Calculations on a neutral N vacancy (VN) in AuLaN in #129 (24-atom host supercell) with MS0 yield a density of electronic states g(E) within roughly 0.4 eV on either side of the Fermi level of 0.298 states/eV per atom.
With HSE06, we obtain for the (11-20) surface of Hf2ZrNbN3 in R3m (4.8 Å film) (remark: doubtful: it includes the strain energy of another functional's geometry) an E_surf of 2.3 J m-2.
With PBEsol, we obtain for a (100) slab of Ag8Y in #139 (thickness t = 8.8 Å) an E_surf of 1.1 J m-2.
With r2SCAN, we obtain for the (0001) surface of Sr3IrN3 in P63/m (10.5 Å film) an average distance from each atom to its closest neighbor of 2.195 Å, a height difference between the highest and lowest nuclei in the film of 7.887 Å and a shortest interatomic distance of 1.854 Å.
With PBEsol+DMFT, we obtain for a neutral Se vacancy (VSe) in CuSeO4 in #15 (36-atom host supercell) a max. long-lived d moment (PM state) of 0.860 Bohr magnetons and a largest instantaneous d-shell moment m_inst of 0.943 Bohr magnetons.
Calculations on Ba3Hf2MnO9 in P-3m1 with r2SCAN yield a magnetization M of 0.2 μB per atom.
Calculations on V substituting for Mo in Ca2ScMoO6 in C2/m (1 in 4) with PBEsol (remark: doubtful) yield a ΔE_sub of -1.7 eV.
Calculations on a (110) slab of Bi2Ba2S5 in #12 (thickness t = 9.7 Å) with PBEsol yield an E_surf of 0.4 J m-2.
Calculations on CdHgS2 in R3m with PBEsol yield a computed energy gap between occupied and unoccupied states of 0.098 eV.
With rev-vdW-DF2, we obtain for W3CrB4 in Imm2 a computed electronic band gap of 0.0 eV.
Calculations on Zn7BeTe8 in #38 with MACE-MPA-0 (machine-learned potential) yield a modulus of rigidity (Hill average) of 21.62 GPa, a Young's modulus (Voigt–Reuss–Hill average) of 56.46 GPa and a Poisson's ratio (Voigt–Reuss–Hill average) of 0.306.
With HSE06+D3(BJ), we obtain for Sb substituting for Te (site 1 of 2) in Hf4SnSe8Te2 in P3m1 (1 in 6) a ΔE_sub of 1.6 eV.
Calculations on AgCdAu6Mn in #8 with PET-OMat-S (machine-learned potential) yield a modulus of rigidity (Hill average) of 25.58 GPa, a Young's modulus (Voigt–Reuss–Hill average) of 71.37 GPa, a highest Gamma-point phonon wavenumber of the calculated cell of 148.3 1/cm, an energy of mixing ΔE_mix (reference states: MnAu6Ag2 and MnAu6Cd2, both in space group C2/m) of -8.158 meV atom⁻¹, a Poisson's ratio (Voigt–Reuss–Hill average) of 0.395 and a longitudinal wave velocity of the polycrystalline aggregate of 3.126 km/s.
With PBEsol, we obtain for CdZn4SeTe4 in R3m a cell volume per atom of 28 A^3/atom.
With r2SCAN+rVV10, we obtain for a (001) slab of Rh5Cr2 in #15 (thickness t = 16.9 Å) (remark: doubtful: it includes the strain energy of another functional's geometry) an E_surf of 2.2 J m-2.
Calculations on a (10-11) slab of AlTi3 in #194 (thickness t = 16.8 Å) with HISS yield an E_surf of 2.4 J m-2.
With r2SCAN, we obtain for a (10-11) slab of AlB2-type ZrB2 in #191 (thickness t = 6.5 Å) an E_surf of 2.9 J m-2.
With HSE03+SOC, we obtain for a (001) slab of ReSeTe in #216 (thickness t = 5.1 Å) a computed electronic band gap of 0.0 eV.
With r2SCAN, we obtain for a (110) slab of MgCa2PAs in #36 (thickness t = 12.2 Å) an ionization potential of 3.2 eV.
With HSE06, we obtain for a neutral Te vacancy (VTe) in CdHgSeTe in #160 (28-atom host supercell) a computed largest E_g near the Fermi energy of 1.261 eV and a computed energy gap between occupied and unoccupied states of 1.261 eV.
With LDA, we obtain for the (100) surface of SnSe3 in P21/m (5.6 Å film) a computed lowest direct band-gap energy E_dir of 0.553 eV.
With HSEsol, we obtain for a (11-20) slab of TlYSeTe in #187 (thickness t = 8.4 Å) an E_vac − E_CBM of 2.8 eV.
Calculations on a (100) slab of ScLa2Ge2 in #127 (thickness t = 11.2 Å) with HSE06 yield a computed electronic band gap of 0.0 eV.
With HSE06, we obtain for a (100) slab of Zn3Cd2S4Se in #119 (thickness t = 5.9 Å) an ionization potential of 6.2 eV.
With r2SCAN+D3(BJ)-ATM, we obtain for a neutral Hf vacancy (VHf) in TaHfS2Te2 in #156 (relative to the pure elements, supercell of 24 atoms) an energy of formation of 4.6 eV.
With PET-OMAD-S (machine-learned potential), we obtain for Al3GaLa in #107 a lowest zone-centre optic mode frequency (negative when imaginary) of 83.96 1/cm.
Calculations on Au substituting for Hg in HgRhF6 in R-3 (1 in 4) with PBEsol yield a density of electronic states g(E) within roughly 0.4 eV on either side of the Fermi level of 0.612 states/eV per atom, a spin polarization ratio near the Fermi energy of -47.86 %, a cell spin magnetic moment of 4.979 Bohr magnetons and a largest atomic spin magnetic moment of 0.626 Bohr magnetons.
Calculations on Zr6NbC7 in R-3m with rev-vdW-DF2 yield a density of electronic states g(E) within roughly 0.4 eV on either side of the Fermi level of 0.217 states/eV per atom.
Calculations on a sheet of Sn2SSe in Pmc21 (3 layers) with HSE06@PBE (remark: doubtful) yield an E_vac − E_CBM of 3.5 eV.
Calculations on Ti2Nb4Ni9 in Cm with MACE-MPA-0 (machine-learned potential) yield a cell volume per atom of 13 A^3/atom.
Calculations on a (010) slab of AlGaN2 in #8 (thickness t = 4.7 Å) with r2SCAN yield an ionization potential of 5.6 eV.
Calculations on a neutral Zn vacancy (VZn) in Zn3Mg4 in #148 (in the zinc-rich limit, using a cell of 28 atoms) with PET-OMAD-S (machine-learned potential) yield an energy of formation of 0.5 eV.